Relaxed structures from a DFT study of Be on B's site next to Si on B's site in BN (F-43m)

They can include metastable forms, forms that only their symmetry keeps from distorting, and reference structures, such as a clean host or a free molecule. Many lattices were held, and may come from another functional. Learned potentials proposed many of the starting structures, and made any amorphous part.

A supercell with the defect (46 B, 1 Be, 48 N and 1 Si atoms), relaxed in r2SCAN:
96
Lattice="7.2196 -3.6098 3.6098 7.2196 -1.8049 -5.4147 0 9.0245 -1.8049" pbc="T T T"
N 8.11 4.526 -6.319
N 6.323 6.32 -6.305
B 7.216 -1.801 -5.401
B 7.228 1.807 -5.422
B 9.031 3.613 -5.44
B 7.219 5.423 -5.418
B 5.413 7.228 -5.421
N 8.112 -0.916 -4.505
N 9.871 0.845 -4.452
N 6.321 0.894 -4.521
N 8.138 2.707 -4.529
N 11.783 2.76 -4.465
N 6.318 4.514 -4.516
N 9.931 4.514 -4.515
N 4.511 6.331 -4.526
N 8.124 6.314 -4.507
B 7.258 3.608 -3.65
B 10.826 -3.608 -3.604
B 9.021 -1.809 -3.603
B 7.218 -0.011 -3.607
B 10.805 -0.005 -3.603
B 5.413 1.77 -3.643
B 9.027 1.781 -3.61
B 12.628 1.826 -3.607
B 10.845 3.611 -3.612
B 5.413 5.449 -3.645
B 9.032 5.414 -3.615
B 3.602 7.231 -3.616
N 6.387 2.647 -2.778
N 4.446 4.582 -2.776
N 11.734 -2.711 -2.701
N 6.317 -0.907 -2.704
N 9.927 -0.922 -2.691
N 13.537 -0.902 -2.707
N 4.512 0.887 -2.717
N 8.119 0.884 -2.695
N 11.728 0.903 -2.707
N 2.711 2.71 -2.709
N 9.927 2.705 -2.709
N 8.127 4.512 -2.71
N 2.692 6.345 -2.722
N 6.318 6.319 -2.707
B 12.636 -3.607 -1.801
B 7.223 -1.804 -1.805
B 10.824 -1.814 -1.805
B 5.414 -0.01 -1.805
B 9.02 -0.013 -1.808
B 12.63 0.003 -1.815
B 3.589 1.765 -1.802
B 7.246 1.764 -1.8
B 10.824 1.807 -1.817
B 1.805 3.634 -1.804
Si 5.401 3.602 -1.793
B 9.03 3.607 -1.811
B 7.253 5.449 -1.805
B 3.554 5.457 -1.805
B 1.797 7.231 -1.799
N 2.666 4.568 -0.959
N 11.733 -4.501 -0.896
N 9.93 -2.711 -0.9
N 4.511 -0.904 -0.902
N 8.125 -0.91 -0.899
N 11.732 -0.904 -0.906
N 2.694 0.884 -0.898
N 6.323 0.883 -0.9
N 9.913 0.901 -0.915
N 4.488 2.578 -0.877
N 0.91 2.715 -0.901
N 8.12 2.707 -0.905
N 9.924 4.514 -0.907
N 4.511 6.325 -0.9
N 6.383 4.581 -0.836
B 10.829 -3.615 -0.005
B 5.411 -1.801 0.006
B 9.031 -1.802 0.001
B 3.604 -0.006 0.007
B 7.22 -0.007 0.001
B 10.794 -0.001 -0.033
B 1.8 1.804 0.025
B 5.409 1.762 0.024
B 9.015 1.807 -0.002
Be 3.57 3.618 0.039
B 7.245 3.608 0.037
B 5.412 5.456 0.057
N 8.137 -2.694 0.904
N 2.706 -0.904 0.909
N 6.319 -0.904 0.906
N 4.51 0.882 0.92
N 8.11 0.904 0.891
N 6.313 2.707 0.903
N 8.125 4.515 0.915
B 9.023 -3.611 1.811
B 7.228 -1.79 1.814
B 5.41 -0.006 1.813
B 7.214 1.809 1.804
N 6.332 -2.681 2.721

A supercell with the defect (46 B, 1 Be, 48 N and 1 Si atoms), relaxed in HSE06:
96
Lattice="7.2196 -3.6098 3.6098 7.2196 -1.8049 -5.4147 0 9.0245 -1.8049" pbc="T T T"
N 8.11 4.525 -6.319
N 6.323 6.32 -6.305
B 7.216 -1.801 -5.401
B 7.228 1.806 -5.422
B 9.03 3.614 -5.439
B 7.219 5.423 -5.418
B 5.413 7.228 -5.421
N 8.112 -0.916 -4.505
N 9.87 0.844 -4.45
N 6.322 0.894 -4.521
N 8.139 2.707 -4.53
N 11.785 2.762 -4.464
N 6.318 4.514 -4.516
N 9.93 4.514 -4.515
N 4.51 6.332 -4.527
N 8.123 6.314 -4.507
B 7.258 3.608 -3.65
B 10.826 -3.608 -3.604
B 9.022 -1.809 -3.603
B 7.218 -0.01 -3.607
B 10.806 -0.006 -3.602
B 5.413 1.771 -3.643
B 9.026 1.781 -3.609
B 12.629 1.825 -3.606
B 10.844 3.612 -3.611
B 5.413 5.449 -3.645
B 9.032 5.414 -3.615
B 3.602 7.231 -3.617
N 6.389 2.645 -2.78
N 4.444 4.584 -2.778
N 11.734 -2.711 -2.701
N 6.317 -0.906 -2.704
N 9.927 -0.922 -2.691
N 13.537 -0.902 -2.707
N 4.512 0.887 -2.717
N 8.119 0.884 -2.695
N 11.728 0.903 -2.707
N 2.711 2.71 -2.709
N 9.927 2.705 -2.71
N 8.127 4.512 -2.71
N 2.692 6.346 -2.722
N 6.318 6.319 -2.707
B 12.636 -3.607 -1.801
B 7.223 -1.804 -1.805
B 10.825 -1.814 -1.804
B 5.413 -0.009 -1.805
B 9.02 -0.013 -1.808
B 12.63 0.003 -1.814
B 3.588 1.763 -1.803
B 7.245 1.764 -1.8
B 10.824 1.807 -1.817
B 1.804 3.633 -1.805
Si 5.4 3.602 -1.793
B 9.03 3.607 -1.811
B 7.253 5.449 -1.805
B 3.555 5.458 -1.807
B 1.797 7.23 -1.799
N 2.665 4.569 -0.961
N 11.733 -4.501 -0.896
N 9.93 -2.711 -0.9
N 4.511 -0.904 -0.902
N 8.124 -0.91 -0.899
N 11.732 -0.904 -0.905
N 2.694 0.884 -0.898
N 6.323 0.883 -0.9
N 9.913 0.902 -0.916
N 4.487 2.575 -0.876
N 0.91 2.714 -0.901
N 8.119 2.708 -0.905
N 9.924 4.514 -0.907
N 4.511 6.325 -0.9
N 6.385 4.583 -0.834
B 10.829 -3.615 -0.005
B 5.411 -1.801 0.005
B 9.031 -1.802 0.001
B 3.604 -0.006 0.008
B 7.22 -0.008 0.001
B 10.794 -0.001 -0.033
B 1.799 1.803 0.024
B 5.41 1.761 0.025
B 9.015 1.808 -0.002
Be 3.57 3.618 0.038
B 7.245 3.608 0.037
B 5.413 5.457 0.056
N 8.137 -2.694 0.904
N 2.706 -0.904 0.909
N 6.319 -0.904 0.906
N 4.51 0.882 0.92
N 8.11 0.904 0.89
N 6.313 2.707 0.903
N 8.125 4.516 0.916
B 9.022 -3.612 1.811
B 7.229 -1.79 1.814
B 5.411 -0.006 1.813
B 7.215 1.808 1.805
N 6.333 -2.681 2.721

A supercell with the defect (46 B, 1 Be, 48 N and 1 Si atoms), relaxed in PBEsol:
96
Lattice="7.2196 -3.6098 3.6098 7.2196 -1.8049 -5.4147 0 9.0245 -1.8049" pbc="T T T"
N 8.11 4.525 -6.318
N 6.322 6.32 -6.305
B 7.215 -1.801 -5.401
B 7.228 1.806 -5.421
B 9.031 3.614 -5.439
B 7.219 5.423 -5.417
B 5.412 7.228 -5.422
N 8.112 -0.917 -4.505
N 9.871 0.844 -4.451
N 6.322 0.894 -4.521
N 8.14 2.706 -4.53
N 11.785 2.761 -4.465
N 6.318 4.514 -4.516
N 9.93 4.513 -4.515
N 4.51 6.333 -4.528
N 8.124 6.313 -4.507
B 7.258 3.608 -3.65
B 10.826 -3.608 -3.604
B 9.022 -1.809 -3.603
B 7.218 -0.01 -3.607
B 10.807 -0.006 -3.602
B 5.413 1.771 -3.643
B 9.026 1.782 -3.609
B 12.629 1.824 -3.606
B 10.843 3.611 -3.611
B 5.413 5.45 -3.646
B 9.032 5.414 -3.615
B 3.602 7.231 -3.617
N 6.391 2.643 -2.782
N 4.441 4.588 -2.781
N 11.734 -2.712 -2.701
N 6.317 -0.906 -2.705
N 9.927 -0.922 -2.691
N 13.537 -0.903 -2.707
N 4.511 0.887 -2.717
N 8.119 0.884 -2.696
N 11.728 0.903 -2.707
N 2.712 2.71 -2.708
N 9.927 2.706 -2.71
N 8.127 4.512 -2.71
N 2.691 6.347 -2.723
N 6.318 6.319 -2.707
B 12.636 -3.607 -1.801
B 7.223 -1.804 -1.806
B 10.825 -1.815 -1.804
B 5.413 -0.009 -1.805
B 9.02 -0.013 -1.808
B 12.631 0.003 -1.814
B 3.586 1.763 -1.803
B 7.245 1.765 -1.8
B 10.824 1.807 -1.817
B 1.805 3.632 -1.805
Si 5.399 3.603 -1.791
B 9.029 3.607 -1.811
B 7.253 5.449 -1.805
B 3.556 5.459 -1.807
B 1.797 7.23 -1.798
N 2.666 4.569 -0.961
N 11.733 -4.501 -0.896
N 9.93 -2.711 -0.9
N 4.511 -0.904 -0.902
N 8.125 -0.91 -0.899
N 11.733 -0.904 -0.905
N 2.693 0.883 -0.898
N 6.323 0.883 -0.9
N 9.912 0.902 -0.916
N 4.483 2.571 -0.872
N 0.911 2.714 -0.901
N 8.119 2.708 -0.905
N 9.923 4.515 -0.907
N 4.512 6.325 -0.901
N 6.388 4.587 -0.831
B 10.828 -3.615 -0.005
B 5.411 -1.8 0.005
B 9.031 -1.801 0.001
B 3.604 -0.007 0.008
B 7.22 -0.008 0.001
B 10.794 -0.001 -0.033
B 1.799 1.803 0.024
B 5.41 1.76 0.027
B 9.015 1.808 -0.002
Be 3.571 3.618 0.038
B 7.245 3.608 0.037
B 5.413 5.457 0.056
N 8.138 -2.693 0.904
N 2.706 -0.905 0.909
N 6.32 -0.904 0.906
N 4.51 0.881 0.922
N 8.111 0.904 0.89
N 6.313 2.707 0.903
N 8.125 4.516 0.917
B 9.022 -3.612 1.811
B 7.229 -1.79 1.814
B 5.411 -0.007 1.814
B 7.215 1.808 1.805
N 6.333 -2.68 2.721

A supercell with the defect (46 B, 1 Be, 48 N and 1 Si atoms), relaxed in RPBE:
96
Lattice="7.2196 -3.6098 3.6098 7.2196 -1.8049 -5.4147 0 9.0245 -1.8049" pbc="T T T"
N 8.111 4.525 -6.318
N 6.322 6.32 -6.305
B 7.215 -1.801 -5.401
B 7.228 1.806 -5.421
B 9.031 3.613 -5.439
B 7.219 5.423 -5.417
B 5.412 7.228 -5.422
N 8.112 -0.916 -4.505
N 9.872 0.845 -4.452
N 6.322 0.894 -4.521
N 8.14 2.706 -4.53
N 11.783 2.76 -4.466
N 6.318 4.513 -4.516
N 9.93 4.513 -4.515
N 4.51 6.332 -4.527
N 8.123 6.313 -4.507
B 7.257 3.609 -3.65
B 10.826 -3.608 -3.604
B 9.022 -1.809 -3.603
B 7.218 -0.01 -3.607
B 10.807 -0.006 -3.602
B 5.413 1.771 -3.643
B 9.026 1.782 -3.609
B 12.629 1.824 -3.606
B 10.843 3.611 -3.612
B 5.414 5.45 -3.645
B 9.032 5.414 -3.615
B 3.602 7.231 -3.617
N 6.39 2.644 -2.781
N 4.443 4.587 -2.78
N 11.734 -2.711 -2.701
N 6.317 -0.906 -2.704
N 9.927 -0.922 -2.691
N 13.537 -0.903 -2.707
N 4.512 0.887 -2.717
N 8.119 0.884 -2.696
N 11.728 0.903 -2.707
N 2.712 2.71 -2.708
N 9.927 2.706 -2.71
N 8.127 4.512 -2.71
N 2.691 6.347 -2.722
N 6.318 6.319 -2.707
B 12.636 -3.607 -1.801
B 7.223 -1.804 -1.805
B 10.825 -1.815 -1.804
B 5.413 -0.009 -1.805
B 9.02 -0.013 -1.808
B 12.631 0.003 -1.814
B 3.587 1.764 -1.803
B 7.245 1.765 -1.799
B 10.824 1.807 -1.817
B 1.805 3.632 -1.804
Si 5.399 3.603 -1.791
B 9.029 3.607 -1.811
B 7.253 5.449 -1.805
B 3.556 5.458 -1.806
B 1.797 7.23 -1.798
N 2.667 4.568 -0.96
N 11.733 -4.501 -0.896
N 9.93 -2.711 -0.9
N 4.511 -0.904 -0.902
N 8.125 -0.91 -0.899
N 11.733 -0.904 -0.905
N 2.693 0.883 -0.898
N 6.323 0.883 -0.9
N 9.912 0.902 -0.916
N 4.483 2.574 -0.872
N 0.911 2.714 -0.901
N 8.119 2.708 -0.905
N 9.923 4.514 -0.907
N 4.512 6.325 -0.901
N 6.387 4.586 -0.832
B 10.828 -3.615 -0.005
B 5.411 -1.801 0.005
B 9.031 -1.801 0.001
B 3.604 -0.006 0.008
B 7.22 -0.008 0.001
B 10.795 -0.001 -0.033
B 1.8 1.803 0.024
B 5.41 1.761 0.026
B 9.015 1.808 -0.002
Be 3.571 3.619 0.038
B 7.245 3.607 0.037
B 5.412 5.456 0.056
N 8.137 -2.693 0.904
N 2.706 -0.905 0.909
N 6.32 -0.904 0.906
N 4.51 0.881 0.921
N 8.111 0.904 0.891
N 6.313 2.707 0.903
N 8.125 4.516 0.916
B 9.022 -3.612 1.811
B 7.229 -1.79 1.814
B 5.411 -0.007 1.814
B 7.215 1.808 1.805
N 6.333 -2.681 2.721
